Computed values

DFT-PBEsol predicts that face-centered cubic Au has a bulk modulus of 177 GPa. In experiments on it, the bulk modulus is 166 GPa (approximate). PET-OMat-S (machine-learned potential) predicts that trigonal ordered HgS0.5Se0.5 (space group P3m1) has a bulk modulus of 45 GPa. DFT-PBE gives orthorhombic YScIn2N4 (space group Pmm2) a bulk modulus of 164 GPa. SevenNet-0+D3(BJ) (machine-learned potential) predicts that monoclinic TiSiO4 (space group P2) has a bulk modulus of 16 GPa. PET-MAD-S 1.6 (machine-learned potential) predicts that cubic W4GaTe8 (space group F-43m) has a bulk modulus of 76 GPa. PET-OMat-S (machine-learned potential) predicts that orthorhombic ordered Sn0.25Ge0.5Si0.25O2 (space group Cmm2) has a bulk modulus of 205 GPa. SevenNet-l3i5 (machine-learned potential) predicts that hexagonal Ru3Co3Al2 (space group P-6m2) has a bulk modulus of 211 GPa. DFT-PBEsol predicts that hexagonal WSe3 (space group P6/mmm) has a bulk modulus of 62 GPa.